| Compound | Space group | System | Functional | Remark | Result |
|---|---|---|---|---|---|
| C2H3P | Cmc2_1 | on the lattice of C2H3As | HSE06+D3 | doubtful | electron band mass 1.64 m0 |
| C12H11Cl3CoN6 | P-1 | at 2 GPa | OFR2 | - | magnetic moment 0.1 Bohr magnetons per atom |
| CuGaClBr3 | P1 | - | DFT-r2SCAN | - | Debye temperature from elastic constants 141.6 K |
| Ge7C | Pmm2 | +3% biaxial strain in the (010) plane | DFT-PBEsol | - | average volume per atom 21 Å3/atom |